Crystal & Symmetry & Case & Theory & Bond length H-S (at the defect) [Å] \\
\hline
2H-tungsten(IV) sulfide & P6₃/mmc & molybdenum on the tungsten site complexed with interstitial hydrogen, 2H polytype, at the measured lattice, charge 0, Cs symmetry & RPBE & 1.421 \\